At the DFT (LDA) level, caesium niobate (CsNbO₃) (R3m) shows an electron effective mass m* of 1.15 mₑ.

According to optB86b-vdW, Pb3SnSTe3 (R3m) has an electron effective mass m* of 0.13 mₑ.

At the rev-vdW-DF2 level, BaF₆Te (C2/m) (remark: doubtful) shows an electron effective mass m* of 1.27 mₑ.

At the r²SCAN+D3(BJ) level, Al₂STe₂ (P1) shows an electron effective mass m* of 0.44 mₑ.

At the DFT (r2SCAN) level, AuBO₂ (Cc) shows an electron effective mass m* of 1.67 mₑ.

According to TASK, La₂Mn₂O₃Te₂ (Immm) has an electron effective mass m* of 1.01 mₑ.

According to DFT (r2SCAN), Li3NbTe4 (P-43m) has an electron effective mass m* of 1.35 mₑ.

According to WC, CsSe₂Y (P-3m1) has an electron effective mass m* of 0.50 mₑ.

At the TASK level, Al2TeSSe (Cc) shows an electron effective mass m* of 0.72 mₑ.

At the HSE06+D3(BJ) level, Bi₃S₄Se₂Y (Pm) shows an electron effective mass m* of 0.29 mₑ.

According to hybrid DFT (HSE06), ordered SnCdS₀.₅Se₁.₅ (R3m) has an electron effective mass m* of 0.17 mₑ.

According to DFT (r2SCAN), AlAs₂In₂P (P3m1) has an electron effective mass m* of 0.07 mₑ.

At the DFT (r2SCAN) level, BGa₂In₂N₅ (I-4m2) shows an electron effective mass m* of 0.14 mₑ.

According to TASK, Ra₃Se₄Sr (Cmmm) (remark: doubtful) has an electron effective mass m* of 0.45 mₑ.

According to MGGAC, Br₆GaPbTl (P3) has an electron effective mass m* of 0.93 mₑ.

At the DFT (r2SCAN) level, BrCaClO₂Sr₂ (I4mm) shows an electron effective mass m* of 0.35 mₑ.